Calculated properties

According to rev-vdW-DF2, H$_2$O* on N(CH$_3$)$_2$-precovered Mo(110), 4.5 N(CH$_3$)$_2$ nm⁻² (1.12 nm² cell) (remark: this method missed its lab check on clean surfaces; it binds differently on the clean surface) has a change in adsorption energy from the clean surface (positive if weaker) of 0.43 eV.

At the RPBE//rev-vdW-DF2 level, AlI$_3$ on dmap-precovered (2.2 nm⁻²) Al-terminated θ-CuAl$_2$(001) (1.83 nm² cell, dmap: 1-dimethylamino-2-propoxide) (remark: the same calculation in rev-vdW-DF2 missed its lab check on clean surfaces; the surface itself rearranges; an adsorbed state may be short-lived; the clean surface's cell may differ in width) shows a change in adsorption energy from the clean surface (positive if weaker) of 1.07 eV.

According to rev-vdW-DF2, CH$_2$CH$_2$I/Ir(111) with 3.1 acac nm⁻² preadsorbed (1.61 nm² cell, acac: acetylacetonate) (remark: this method missed its lab check on clean surfaces; the layer rearranges into a higher form than its reference, and a lower one may exist; an adsorbed state may be short-lived; the layer has a lower arrangement that the search missed; the search may have missed a lower arrangement of the layer; the clean surface's cell may differ in width) has a change in adsorption energy from the clean surface (positive if weaker) of 0.72 eV.

At the r²SCAN+rVV10//rev-vdW-DF2 level, N$_2$ adsorbate on Ru(0001) predosed with 1.3 cod per square nanometre (1.59 nm² cell, cod: 1,5-cyclooctadiene) (remark: the same calculation in rev-vdW-DF2 missed its lab check on clean surfaces; the clean surface's cell may differ in width) shows a change in adsorption energy from the clean surface (positive if weaker) of -0.02 eV.